DFT results

[HSE06] V_O near the orthorhombic Hf0.5Zr0.5O2(100)/amorphous Al2O3 interface, within a-Al2O3, 1.9 Å beyond interface 2, first shell of 3 Al (remark: one site in one model): total spin magnetization in charge state 0 = 0.00 Bohr magnetons, shortest Al···Al separation across the vacancy, charge state 0 = 2.76 Å
[r2SCAN] beta-Ga2O3 (space group C2/m), Ca on Ga's site next to N on O's site, charge +3, at a 6-fold site of Ga and a 3-fold site of O, C1 symmetry, atom: the defect's N, with 2 O as neighbours: maximum eigenvalue of the atom's 3×3 on-site Hessian block (all other atoms frozen) = 38.2 eV/Å², on-site force constant along the intermediate principal axis (all other atoms fixed) = 29.2 eV/Å², self-force constant along the softest principal axis with the rest of the lattice frozen = 6.72 eV/Å²
[transition-state theory on RPBE with r2SCAN+rVV10's prefactor] isolated Pt adatom at the A-type step (square microfacet) of Os(0001) (remark: the same calculation in r2SCAN+rVV10 missed its lab check on barriers): terrace hopping rate per path at 25 °C = 3.3e+06 s⁻¹, terrace hopping rate per path at 100 °C = 4.9e+07 s⁻¹, terrace hopping rate per path at 250 °C = 1.1e+09 s⁻¹, terrace hopping rate per path at 400 °C = 5.8e+09 s⁻¹
[RPBE//rev-vdW-DF2] SiH3CH3 adsorbate on a tetragonal MoSi2(112) slab with Si termination and a pre-existing Mo adlayer of 19.4 atoms nm⁻², in-plane cell area 1.24 nm² (remark: the same calculation in rev-vdW-DF2 missed its lab check on clean surfaces; an adsorbed state may be short-lived; it may split as it lands): adsorbate binding energy (negative = attractive) = -1.49 eV
[r2SCAN+rVV10] clean β-Si3N4(10-10) slab, Al atom (in AlCl; bonded to Cl, and to 3 N of the surface) of reacted AlCl3 (split into AlCl (on N) and 2 × Cl (on Si)), adsorbate coverage of 0.76 per nm² (remark: other products may be lower): Al–Cl bond length = 2.07 Å, minimum adsorbate–substrate bond length d(Al–N) = 1.82 Å, d_max(Al–N) to the surface = 2.20 Å, height h above the top non-H atom of the adsorbate-free slab = 1.1 Å
[harmonic transition-state theory on rev-vdW-DF2] the reaction cyclo[C(CF3)CHC(CF3)OSiO]* → SiOC(CF3)(CHC(CF3)(O))* on Ir(111) (remark: this method missed its lab check on barriers): log10(k_f/s⁻¹) at 200 °C = 7.3, log10(k_f/s⁻¹) at 300 °C = 8.2, log10(k_f/s⁻¹) at 400 °C = 8.8, common logarithm of the rate constant of the back reaction in s⁻¹ at 300 °C = 10.4
[r2SCAN] IrAl3 (space group P63/mmc, no. 194), isolated 0.21 nm thick (11-20) slab, 1-atomic-layer slab, [1-100] transport direction, 300 K (remark: not checked against measurements; partly reconstructed from the ideal cut): ballistic-limit G/W (chemical potential shift Δμ = -0.2 eV) = 1.79 G₀/nm, ballistic-limit G/W (chemical potential shift Δμ = -0.1 eV) = 2.82 G₀/nm, ballistic-limit G/W (chemical potential shift Δμ = +0.1 eV) = 2.19 G₀/nm, ballistic-limit G/W (chemical potential shift Δμ = +0.2 eV) = 2.05 G₀/nm
[HISS] wurtzite GaN (space group P63mc, no. 186), defect pair of a N-site vacancy and a substitutional S impurity at the N site, M_tot = 1 μ_B at q = +1, M_tot = 0 μ_B at q = 0 (remark: such values missed their lab check): vertical emission energy for radiative capture of an electron by the defect in charge state +1 = 0.28 eV, vertical defect-to-conduction-band transition energy, initial charge 0 = 1.90 eV, E_em for hole capture at q = 0 (vertical, if radiative) = 2.16 eV, E_opt (vertical), hole photoionization to the valence band from charge +1 = 3.77 eV
[LDA on PBEsol geometries] AlRu (space group Pm-3m, no. 221), random distribution of Ta on the Al sublattice, 24% of Al sites, equivalent to 11.8 per 100 total lattice sites: density of states at the Fermi level = 0.55 states/(eV atom)
[HSE06-D3(BJ) on r2SCAN+rVV10 geometries] a bilayer of BiTeBr (Br-Bi-Te from the bottom) on BiTeBr (Te-Bi-Br from the bottom) in AbC CbA stacking, sites lettered from the bottom, anions in capitals (remark: not checked against measurements; sensitive to the layer spacing, which this method didn't relax): energy difference relative to the AbC AcB stacking configuration = 111.62 meV per unit cell
[optB88-vdW//rev-vdW-DF2] surface reaction CH3C(CH2)N* → CH3C(CH)N* + H* over θ-CuAl2(101) (Al/Cu termination) (remark: the same calculation in rev-vdW-DF2 missed its lab check; the surface itself rearranges): intrinsic activation energy of the surface step, from the adsorbed reactant = 1.04 eV
[HSE06] As-vacancy defect close to the Al2O3-on-GaAs(001) interface (GaAs termination: Ga), 7.6 Å into the GaAs from interface 1, the upper cation-terminated (001) face of GaAs against Al2O3, site bonded to 4 Ga (remark: one site in one model; this method missed its lab check): disproportionation energy U_eff for 2 D^q → D^(q+1) + D^(q−1), q = +2 = -0.36 eV, disproportionation energy U_eff for 2 D^q → D^(q+1) + D^(q−1), q = +1 = 1.06 eV, disproportionation energy U_eff for 2 D^q → D^(q+1) + D^(q−1), q = 0 = -0.13 eV
[r2SCAN] rutile GeO2 (P42/mnm) with Ta on 2.08% of the Ge sites (7.5×10²⁰ cm⁻³), periodic array of neutral dopants, at the undoped r2SCAN lattice, no spin-orbit coupling (remark: not checked against measurements; dopant states pin the Fermi level, so the carrier count is an estimate): E_F − E_C (rigid-band approximation, undoped host at the same electron concentration) = 0.427 eV, N(E_F) of the undoped host with rigid bands filled to the same electron concentration = 7.9e+20 per eV per cm³
[PBEsol on r2SCAN+rVV10 geometries] freestanding (001)-oriented ZrO2 thin film 6 cation layers thick, cut from the ferroelectric orthorhombic Pca2_1 phase, Ps ∥ c, 1×2, 2 OH⁻ added on the face the polarization points toward and 2 H⁺ on the opposite face, 1 Ta for Zr with 1 N for O per 53 Å² cell, dopants in the first cation layer at the face the polarization points away from (remark: not checked against measurements): dissolution energy of monoclinic TaON in the host, releasing monoclinic ZrO2 = -0.427 eV per Ta
[HSE06] Si vacancy with 3 N in place of 3 C beside it near the interface of nitrided SiO2 on the polar faces of 4H-SiC, 3.2 Å deep on the 4H-SiC side of interface 1, nitrided SiO2/Si-face 4H-SiC(0001) (remark: one site in one model): total spin magnetization in charge state -1 = 0.00 Bohr magnetons
[PBEsol] W (space group Im-3m, no. 229), ordered La-for-W substitution (1 per 16 W sites), W15La (Pm-3m), neutral cell, [100] uniaxial tension with lateral and shear stresses relaxed (remark: not checked against measurements; earlier instabilities weren't tested): ideal tensile strength (first maximum of the true stress) = 24.3 GPa, engineering tensile strain at peak stress = 10.9 %, Δσ_ideal/σ_ideal(pure host) = -18.7 %
[DD-r2SCAN] α-Al2O3 (space group R-3c, no. 167), substitutional vanadium impurity at the Al site, ground-state configuration in each charge state (remark: the supercell may bias an open shell's anisotropy; not checked against measurements): lowest principal value of the defect elastic dipole, q = +1, Fermi energy at the valence-band maximum (expansion positive) = 0.8 eV, middle of the three eigenvalues of the elastic dipole P, charge state q = +1, Fermi level pinned at the VBM, P > 0 for expansion = 3.7 eV, maximum principal elastic dipole, charge +1, E_F − E_VBM = 0 (positive for expansion) = 10.7 eV
[r2SCAN+rVV10 on r2SCAN geometries] Co interstitial in a-Ga2O3, average of the lowest-energy sites of the cells (remark: not checked against measurements; a learned potential made the glass): (+3/+2) thermodynamic transition level above the valence band edge = 0.63 eV
[HSE06 ΔSCF on r2SCAN+rVV10 geometries] α-cristobalite SiO2(101) with 4.9 Q³ silanols/nm², surface O atom (bonded to Si, and to Ta of the adsorbate; level with the adsorbate-free surface's top heavy atom) beside the adsorbed product of the step O-Ta(NMe2)4* + H → O-Ta(NMe2)3* + HNMe2 (earlier: Ta(NMe2)5 binds at O-H and loses NMe2 as HNMe2), adsorbate coverage of 0.61 per nm² (remark: its lab check passed, but had no case like this; the product may have lower forms): binding energy E_b of the oxygen 1s level with respect to the vacuum level of the surface without adsorbates (calibrated to one measured line) = 536.67 eV, O 1s chemical shift referenced to the substrate's own O 1s line = -1.28 eV
[LAK on r2SCAN+rVV10 geometries] 2H-MoSe2 (P63/mmc) with O on 1% of the Se sites (3.2×10²⁰ cm⁻³), bulk layered crystal, periodic array of neutral dopants, at the undoped r2SCAN+rVV10 lattice, no spin-orbit coupling (remark: not checked against measurements): E_C at 0.25 of K→H minus E_CBM (undoped host) = 0.172 eV, Δ(E_valley − E_CBM) on doping for the conduction valley at fraction 0.25 from K toward H = -0.039 eV, energy of the K valence-band valley below the valence-band maximum in the undoped host = 0.313 eV, doping-induced change in the depth of the K valence valley below the VBM = 0.031 eV
[transition-state theory on r2SCAN+rVV10] amorphous Si2N2O terminated with 1.7 NH2, 3.4 OH and 3.4 NH groups per nm², etch step (*NH)(*O)Si(OH)2 + H2O(g) → (*NH)Si(OH)3 + *OH (H2O breaking the Si-O back bond, with a neighbouring group of the surface as the proton's relay; once the site has reacted with 1 H2O), scission of the 1.66 Å bond at the Si with starting bonds Si-O 1.62, 1.63, 1.66 Å and Si-N 1.71 Å, in-plane cell area 1.18 nm² (remark: this method missed its lab check on barriers; its edge-sharing tetrahedra may be unusually reactive; one patch of a glass that a learned potential made; one site of one small amorphous model; the surface is metastable, as it has a lower form): log10 of the reaction rate per free site in s⁻¹ from the gas phase at 1 Torr and 250 °C = -10.9, log10 of the reaction rate per free site in s⁻¹ from the gas phase at 1 Torr and 600 °C = -5.8, log₁₀[k(25 °C)/s⁻¹] for reaction from the adsorbed complex = -21.5, log₁₀[k(250 °C)/s⁻¹] for reaction from the adsorbed complex = -7.2, log₁₀[k(600 °C)/s⁻¹] for reaction from the adsorbed complex = 0.4
[LAK on r2SCAN geometries] amorphous In-Zn oxide (In:Zn = 1:2), O atom (bonded to 1 In and 3 Zn; 3.24 Å from the defect) at interstitial H (charge -1; as a hydroxyl; nearest metals Zn at 2.4 Å, Zn at 2.5 Å, In at 2.9 Å, Zn at 3.0 Å and In at 3.1 Å) (remark: such values missed their lab check; a learned potential made the glass; it may ionize in a larger cell; metals trap two of the electrons, and in HSE06 such forms are almost never as stable as charge +1; includes a lasting rearrangement of the glass): NQCC C_Q for ¹⁷O = 0.50 MHz
[LDA] vacancy-compensated Pr-doped HfO2 (monoclinic, P21/c) with 18.8% Pr on cation sites and 4.69% vacancies on O sites, zero stress, one Hf26Pr6O61 special quasirandom structure (SQS) (remark: not checked against measurements): one third of the trace of the optical dielectric tensor = 4.85
[r2SCAN] an N vacancy with added H near the interface of Si3N4 on the polar faces of GaN, 6.0 Å into the GaN from interface 2, the N face, (000-1), of GaN against Si3N4 (remark: one site in one model; shallow levels aren't counted; the passivant doesn't stay bonded at the defect): equilibrium charge state with E_F = E_VBM of GaN = 2 e, stable charge q at the GaN conduction-band edge Fermi level position = 0.00 e